Computed values

[PBEsol] ZrIn2Ga (P4/mmm), neutral In-on-Ga antisite, 32-atom cell, from the pure elements: defect formation enthalpy ΔHf = 0.37 eV
[MACE-MPA-0 (machine-learned potential)] Pt2Pd2Ni5(1 0 0) surface (C2/m), d_slab = 10.4 Å: γ_surf = 2.01 J/m^2